| Formula | Symmetry | Case | Method | Remark | Result |
|---|---|---|---|---|---|
| monoclinic HfO2 | P21/c | N on O's site, charge 0, spin 1/2, on the O site with 3 Hf at a mean 2.08 Å, about C1 symmetry, nucleus: Hf with 6 O at 2.03 to 2.25 Å and 1 N at 2.18 Å, 2.18 Å from the atom with the most spin | PBEsol on HSE06 geometries | this charge is never the stable one | ∫(ρ↑ − ρ↓) dV over the atom's Voronoi cell -0.005 electrons |
| diamond cubic Si | Fd-3m | B on Si's site next to interstitial Fe, charge 0, spin 3/2, about C3v symmetry, nucleus: Si with 4 Si at 2.36 to 2.39 Å and 1 Fe at 2.81 Å, 2.81 Å from the atom with the most spin, mean of 3 alike | r2SCAN on HSE06 geometries | - | ∫(ρ↑ − ρ↓) dV over the atom's Voronoi cell -0.016 electrons |
| 4H-silicon carbide | - | vacant Si site adjacent to Si-site P, 4H polytype, charge 0, spin 3/2, on the hexagonal site of Si and the quasi-cubic site of Si, about Cs symmetry, nucleus: Si with 4 C at 1.83 to 1.92 Å, 4.92 Å from the atom with the most spin, mean of 2 alike | r2SCAN on HSE06 geometries | - | ∫(ρ↑ − ρ↓) dV over the atom's Voronoi cell 0.005 electrons |
| cassiterite (tin dioxide) | - | O-site N, charge +2, spin 1/2, about C1 symmetry, nucleus: Sn with 6 O at 2.04 to 2.09 Å, 4.31 Å from the atom with the most spin | r2SCAN on HSE06 geometries | this charge is never the stable one | ∫(ρ↑ − ρ↓) dV over the atom's Voronoi cell 0.000 electrons |
| sinoite (disilicon dinitride oxide) | - | vacant O site adjacent to N-site C, charge +2, spin 1/2, about C1 symmetry, nucleus: Si with 1 O at 1.62 Å, 2 N at 1.72 Å and 1 C at 1.81 Å, 1.81 Å from the atom with the most spin | HSE06 | - | ∫(ρ↑ − ρ↓) dV over the atom's Voronoi cell 0.014 electrons; integrated s spin density inside the atomic PAW sphere -0.004 electrons; atomic p spin population ρp (PAW sphere) -0.006 electrons; d-projected spin magnetization within the atom's PAW sphere 0.008 electrons |
| beta-silicon nitride | - | C in an interstitial position, charge +1, spin 1/2, about C1 symmetry, nucleus: Si with 4 N at 1.71 to 1.89 Å, 2.74 Å from the atom with the most spin | DD-PBE0 on HSE06 geometries | - | ∫(ρ↑ − ρ↓) dV over the atom's Voronoi cell 0.021 electrons |
| monoclinic zirconia | - | Zr interstitial, charge -1, spin 1/2, about C1 symmetry, nucleus: Zr with 6 O at 2.13 to 2.48 Å and 2 Zr at 2.63 to 2.67 Å, part of the defect, 2.67 Å from the atom with the most spin | HSE06 | - | ∫(ρ↑ − ρ↓) dV over the atom's Voronoi cell 0.218 electrons; integrated s spin density inside the atomic PAW sphere 0.023 electrons; atomic p spin population ρp (PAW sphere) 0.015 electrons; d-projected spin magnetization within the atom's PAW sphere 0.100 electrons; Nf↑ − Nf↓ in the atom's PAW sphere 0.001 electrons |
| zincblende Si0.5Ge0.5 | - | F in an interstitial position adjacent to a vacant Ge site, an ordered alloy, charge -1, spin 1, about Cs symmetry, nucleus: Si with 4 Ge at 2.40 to 2.42 Å, 2.42 Å from the atom with the most spin, mean of 2 alike, the lower in isotropic coupling's size of 2 such | DD-PBE0 on HSE06 geometries | - | ∫(ρ↑ − ρ↓) dV over the atom's Voronoi cell 0.053 electrons |
| 2H-aluminum nitride | - | Al-on-N antisite defect, charge +1, spin 3/2, about C3v symmetry, nucleus: Al with 4 N at 1.87 to 1.90 Å, 4.91 Å from the atom with the most spin, mean of 6 alike | PBEsol on HSE06 geometries | - | ∫(ρ↑ − ρ↓) dV over the atom's Voronoi cell 0.008 electrons |
| beta-Ga2O3 | C2/m | interstitial N, charge +1, spin 1, about Cs symmetry, nucleus: Ga with 5 O at 1.91 to 2.09 Å and 1 N at 2.04 Å, 2.04 Å from the atom with the most spin, mean of 2 alike | r2SCAN on HSE06 geometries | - | ∫(ρ↑ − ρ↓) dV over the atom's Voronoi cell 0.036 electrons |
| wurtzite zinc oxide | P63mc | Zn-site Au, charge 0, spin 1/2, about Cs symmetry, nucleus: Au with 3 O at 2.04 to 2.25 Å, part of the defect and with the most spin | HSE06 | - | ∫(ρ↑ − ρ↓) dV over the atom's Voronoi cell 0.480 electrons; integrated s spin density inside the atomic PAW sphere 0.035 electrons; atomic p spin population ρp (PAW sphere) 0.015 electrons; d-projected spin magnetization within the atom's PAW sphere 0.404 electrons |
| alpha-quartz silica | P3221 | Si-site P adjacent to Si-site B, charge -1, spin 1/2, about C1 symmetry, nucleus: Si with 4 O at 1.60 to 1.63 Å, 3.13 Å from the atom with the most spin | r2SCAN on HSE06 geometries | this charge is never the stable one | ∫(ρ↑ − ρ↓) dV over the atom's Voronoi cell 0.009 electrons |
| zinc-blende InP | F-43m | vacancy of In next to a vacancy of P, charge +1, spin 1/2, about Cs symmetry, nucleus: In with 4 P at 2.53 to 2.58 Å, 2.55 Å from the atom with the most spin, mean of 2 alike | HSE06 | - | ∫(ρ↑ − ρ↓) dV over the atom's Voronoi cell 0.006 electrons; integrated s spin density inside the atomic PAW sphere -0.004 electrons; atomic p spin population ρp (PAW sphere) -0.001 electrons; d-projected spin magnetization within the atom's PAW sphere 0.010 electrons |
| wurtzite gallium nitride | - | O in an interstitial position, charge -1, spin 1/2, about Cs symmetry, nucleus: Ga with 4 N at 1.83 to 1.97 Å, 1.83 Å from the atom with the most spin | r2SCAN on HSE06 geometries | this charge is never the stable one | ∫(ρ↑ − ρ↓) dV over the atom's Voronoi cell -0.004 electrons |
| HfSiO4 | I41/amd | vacancy of O next to interstitial H, charge 0, spin 1/2, about Cs symmetry, nucleus: Hf with 7 O at 2.12 to 2.25 Å, with the most spin | r2SCAN on HSE06 geometries | this charge is never the stable one | ∫(ρ↑ − ρ↓) dV over the atom's Voronoi cell 0.301 electrons |
| ordered Hf0.5Zr0.5O2 | Pc | vacant O site adjacent to Hf-site Al, polar orthorhombic phase, Hf and Zr in alternate (001) planes, charge 0, spin 1/2, on the O site with 2 Hf and 2 Zr at a mean 2.19 Å, about C1 symmetry, nucleus: Hf with 7 O at 2.07 to 2.25 Å, 3.77 Å from the atom with the most spin | HSE06 | - | ∫(ρ↑ − ρ↓) dV over the atom's Voronoi cell 0.004 electrons; d-projected spin magnetization within the atom's PAW sphere 0.004 electrons |
| zincblende gallium arsenide | - | Ga-on-As antisite defect, charge +1, spin 3/2, about Td symmetry, nucleus: Ga with 3 As at 2.44 Å and 1 Ga at 2.56 Å, 2.56 Å from the atom with the most spin, mean of 4 alike | HSE06 | the ground state is unsure | ∫(ρ↑ − ρ↓) dV over the atom's Voronoi cell 0.208 electrons; integrated s spin density inside the atomic PAW sphere 0.014 electrons; atomic p spin population ρp (PAW sphere) 0.146 electrons; d-projected spin magnetization within the atom's PAW sphere 0.021 electrons |
| c-indium oxide | - | In-site Ni, charge -1, spin 1, on the In site with 6 O at a mean 2.18 Å, about S6 symmetry, nucleus: Ni with 6 O at 2.15 Å, part of the defect and with the most spin | HSE06 | - | ∫(ρ↑ − ρ↓) dV over the atom's Voronoi cell 1.762 electrons; integrated s spin density inside the atomic PAW sphere 0.003 electrons; atomic p spin population ρp (PAW sphere) 0.001 electrons; d-projected spin magnetization within the atom's PAW sphere 1.744 electrons |